Computed values

At the r2SCAN level, LaScTeO6 in P-31c shows a volume of 14.1 Å³/atom.

At the r²SCAN+U level, FeTaO4 in P2/c (at 600 K) shows a lattice thermal conductivity within one 100 nm grain (a) of 3.8 W/(m K), a lattice thermal conductivity within one 100 nm grain (b) of 2.6 W/(m K) and a lattice thermal conductivity within one 100 nm grain (c) of 4.4 W/(m K).

At the r2SCAN level, Sr3AgBiO6 in R-3c shows an electronic permittivity of 4.10, an ionic permittivity of 11.2, a refractive index of 2.02, a birefringence of 0.094, a reflectance below the gap of 0.115 and an electronic polarisability of 20.7 Å³ per formula unit.

According to HSE06 + SOC, electrons in Y2SnTe4 in C2/m has a highest power factor over relaxation time (300 K) of 14 ×10¹⁰ W/(m K² s), a highest power factor over relaxation time (600 K) of 34 ×10¹⁰ W/(m K² s) and a highest power factor over relaxation time (900 K) of 52 ×10¹⁰ W/(m K² s).

According to r2SCAN, SnS2 in Fd-3m has a nearest neighbours (Sn–S) of 2.58 Å.

At the HSE06 level, C24H20BRb in I-42m shows an electronic permittivity of 2.68, a refractive index of 1.64, a birefringence of 0.014, a reflectance below the gap of 0.058 and an electronic polarisability of 41.4 Å³ per formula unit.

At the r2SCAN level, monoclinic NiP2 in C2/c (at 300 K) shows a cubic forces at classical thermal displacements percent of harmonic of 14, a four phonon percent of heat carrying phonons scattering of 9 and a tunnelling percent of conductivity of 0.00.

According to r2SCAN, Ag2ZnSiS4 in Pc has a rms displacement along one axis (Si, 0 K) of 4.8 pm, a rms displacement along one axis (Si, 300 K) of 9.3 pm, a rms displacement along one axis (S, 0 K) of 5.2 pm, a rms displacement along one axis (S, 300 K) of 11.1 pm, a rms displacement along one axis (Zn, 0 K) of 5.0 pm and a rms displacement along one axis (Zn, 300 K) of 11.8 pm.

According to r2SCAN, SrPdIn4 in Cmcm has a phonon-limited resistivity at 300 K of 20.0 μΩ cm.

At the r2SCAN level, melilite-type Ba2ZnGe2OS6 shows a vibrational free energy (50 K) of 40 meV/atom, a vibrational free energy (100 K) of 36 meV/atom, a vibrational free energy (200 K) of 18 meV/atom, a vibrational free energy (298 K) of -9 meV/atom, a vibrational free energy (600 K) of -134 meV/atom and a vibrational free energy (1000 K) of -358 meV/atom.

According to HSE06, holes in KPrPdO3 in C2/m has a highest power factor over relaxation time (300 K) of 24 ×10¹⁰ W/(m K² s), a highest power factor over relaxation time (600 K) of 33 ×10¹⁰ W/(m K² s) and a highest power factor over relaxation time (900 K) of 39 ×10¹⁰ W/(m K² s).

At the r2SCAN level, Ag3NbSe2S2 in Cmm2 (remark: signs depend on the cell's orientation) shows a second-harmonic coefficient (d33) of -6.07 pm/V, a second-harmonic coefficient (d31) of 4.58 pm/V and a second-harmonic coefficient (d32) of -3.16 pm/V.

At the r²SCAN+U level, MgCoPdO4 in Imma shows a mean on site force constant (Mg) of 173 N/m, a mean on site force constant (Co) of 198 N/m, a mean on site force constant (Pd) of 595 N/m and a mean on site force constant (O) of 211 N/m.

According to r²SCAN+rVV10 and HSE06, RbFe2Se3 in Cmcm has an electronic permittivity of 6.24, an ionic permittivity of 2.82, a refractive index of 2.50, a birefringence of 0.582, a reflectance below the gap of 0.183 and an electronic polarisability of 23.6 Å³ per formula unit.

According to r2SCAN, the Y 3d core level of Y4C3 in I-43d (reference: yttrium, in space group 194) has a binding energy from the valence band top of 155.40 eV, a binding energy shift of -0.40 eV, an initial state part of the shift of -1.24 eV and a screening part of the shift of 0.84 eV.

At the r²SCAN + SOC level, holes in Na3H5Se4O16 in P-1 (remark: The holes are so heavy that they may hop rather than move in bands, which the calculation assumes) shows a Seebeck coefficient at 300 K (doping 1e+18 per cm³) of 806 μV/K, a Seebeck coefficient at 300 K (doping 1e+19 per cm³) of 607 μV/K, a Seebeck coefficient at 300 K (doping 1e+20 per cm³) of 409 μV/K and a Seebeck coefficient at 300 K (doping 1e+21 per cm³) of 208 μV/K.

At the HSE06 + SOC level, electrons in Bi2Ge2O7 in C2/m shows a Seebeck coefficient at 900 K (doping 1e+18 per cm³) of -570 μV/K, a Seebeck coefficient at 900 K (doping 1e+19 per cm³) of -372 μV/K, a Seebeck coefficient at 900 K (doping 1e+20 per cm³) of -186 μV/K and a Seebeck coefficient at 900 K (doping 1e+21 per cm³) of -62 μV/K.

At the HSE06 + SOC level, ordered In0.75Al0.25Sb in P-43m shows a undoped Seebeck coefficient with scattering by density of states (600 K) of -477 μV/K and a undoped Seebeck coefficient with scattering by density of states (900 K) of -313 μV/K.

At the PBEsol + SOC level, YAgSn in P63mc shows a phonon energy below which half of the resistivity at 77 K lies of 11 meV.

At the r2SCAN level, Ni2TaGa in Fm-3m shows an energy of formation of -0.37 eV/atom.

According to r2SCAN, La2ZrS5 in Pnma (at 300 K) has a cubic forces at classical thermal displacements percent of harmonic of 15, a four phonon percent of heat carrying phonons scattering of 8 and a tunnelling percent of conductivity of 13.

At the HSE06 + SOC level, holes in SrTi(BO3)2 in R-3 shows a Seebeck coefficient at 600 K (doping 1e+18 per cm³) of 805 μV/K, a Seebeck coefficient at 600 K (doping 1e+19 per cm³) of 607 μV/K, a Seebeck coefficient at 600 K (doping 1e+20 per cm³) of 409 μV/K and a Seebeck coefficient at 600 K (doping 1e+21 per cm³) of 217 μV/K.

According to r2SCAN, PdP2O6 in Pmna (at 300 K) has a cubic forces at classical thermal displacements percent of harmonic of 13, a four phonon percent of heat carrying phonons scattering of 15 and a tunnelling percent of conductivity of 2.

At the r2SCAN level, Ba7Ti(BO3)6 in R-3 shows a mean phonon frequency (Ba) of 99 cm-1, a mean phonon frequency (Ti) of 314 cm-1, a mean phonon frequency (B) of 877 cm-1 and a mean phonon frequency (O) of 444 cm-1.

According to HSE06 + SOC, holes in CsLiSO3·2H2O in Cm has a highest power factor over relaxation time (300 K) of 12 ×10¹⁰ W/(m K² s), a highest power factor over relaxation time (600 K) of 16 ×10¹⁰ W/(m K² s) and a highest power factor over relaxation time (900 K) of 15 ×10¹⁰ W/(m K² s).

At the r²SCAN + SOC level, Cu2CdSnTe2Se2 in Fmm2 (remark: The undoped crystal's own electrons and holes change the coefficient by 10 μV/K or more up to 10¹⁹ per cm³ at 300 K, up to 10²⁰ at 600 K and up to 10²⁰ at 900 K, and the second set's often at heavier doping and lower temperature too. Those values, of which some even have their sign reversed, hang on the overlap, and on giving electrons and holes the same relaxation time. r2SCAN can close a real gap. HSE06 gives these bands a gap of 0.39 eV) shows a undoped Seebeck coefficient (300 K) of -18 μV/K, a undoped Seebeck coefficient (600 K) of -35 μV/K and a undoped Seebeck coefficient (900 K) of -33 μV/K.

At the PBEsol + SOC level, Pd5TlP in P4/mmm shows a plasma energy of 3.2 eV, a root mean square Fermi speed of 0.66 ×10⁶ m/s, a coupling weighted logarithmic mean phonon energy of 13 meV, a coupling weighted root mean square phonon energy of 18 meV, a lambda times mean square phonon energy of 40 meV² and a phonon energy below which half of lambda lies of 13 meV.

At the r²SCAN+rVV10 and r²SCAN level, In2AlAs3 in I-4m2 shows an electron Frohlich coupling of 0.095, an electron polaron binding of 3.0 meV, an electron polaron mass of 0.061 m_e, a hole Frohlich coupling of 0.218, a hole polaron binding of 7.0 meV and a hole polaron mass of 0.36 m_e.

At the r²SCAN + SOC level, electrons in Hf2ON2 in I4/mmm shows a highest power factor over relaxation time (300 K) of 10 ×10¹⁰ W/(m K² s), a highest power factor over relaxation time (600 K) of 20 ×10¹⁰ W/(m K² s) and a highest power factor over relaxation time (900 K) of 30 ×10¹⁰ W/(m K² s).

According to r²SCAN + SOC, holes in Cu2AuAsSe4 in I-42m (remark: The undoped crystal's own electrons and holes change the coefficient by 10 μV/K or more up to 10²¹ per cm³ at 300 K, up to 10²¹ at 600 K and up to 10²¹ at 900 K, and the second set's often at heavier doping and lower temperature too. Those values hang on the overlap, and on giving electrons and holes the same relaxation time. r2SCAN can close a real gap) has a highest power factor over relaxation time (300 K) of 5.9 ×10¹⁰ W/(m K² s), a highest power factor over relaxation time (600 K) of 21 ×10¹⁰ W/(m K² s) and a highest power factor over relaxation time (900 K) of 31 ×10¹⁰ W/(m K² s).

According to r²SCAN and HSE06, LiBa2Fe2N3 in C2/c has a highest polar longitudinal frequency of 647 cm-1.

At the PBEsol on HSE06 bands + SOC level, holes in zincblende CdSe shows a density of states mass of all valleys at 300 K of 1.1 m_e, an effective density of states at 300 K of 2.8 ×10¹⁹ per cm³, a modelled Seebeck coefficient at 1e18 per cm3 at 300 K of 480 μV/K, a modelled highest power factor at 300 K of 11 μW/(cm K²), an electronic permittivity of 6.40 and a static permittivity of 9.9.